At the B3LYP-D4/C-PCM level, the second transition state in the aqueous oxidation of the Ge-Si bond of Ge(SiH3)(OH)2-SiH3 (a cluster model of SiGe) by HO2⁻ (4 further explicit waters, etchant at 1 mol/L, multistep oxidation; at this point: Ge-O forms, Ge-Si breaks, O-O breaks and H transfer) shows a Ge-Si distance (bond to the leaving group) of 2.750 Å, a magnitude of the imaginary frequency of 241 cm-1, a Ge-O distance (forming bond) of 2.567 Å and an angle between the forming bond and the bond to the leaving group of 38 degrees.
At the B3LYP-D4/C-PCM level, the intermediate in the aqueous oxidation of the Ge-Si bond of Ge(GeH3)2(OH)-SiH3 (a cluster model of SiGe) by H2O2 (3 further explicit waters, etchant at 1 mol/L, multistep oxidation; at this point: with the bond whole) shows a Ge-Si distance (bond to the leaving group) of 2.898 Å.
According to B3LYP-D4/C-PCM, the first transition state in the aqueous oxidation of the Ge-Si bond of Ge(SiH3)(OH)2-SiH3 (a cluster model of SiGe) by H2O2 (3 further explicit waters, etchant at 1 mol/L, multistep oxidation; at this point: Si-O forms and 2 H transfers) has a Ge-Si distance (bond to the leaving group) of 2.422 Å and a magnitude of the imaginary frequency of 693 cm-1.
At the B3LYP-D4/C-PCM level, the first transition state for cleavage of the Ge–Si bond in the SiGe cluster model GeH(SiH₃)(OH)-SiH₃ by OH⁻ in aqueous solution (3 further explicit waters, etchant at 1 mol/L, associative path; at this point: Ge-O forms and H transfer) shows a Ge-Si distance (bond to the leaving group) of 2.390 Å, a magnitude of the imaginary frequency of 824 cm-1, a Ge-O distance (forming bond) of 2.490 Å and an angle between the forming bond and the bond to the leaving group of 81 degrees.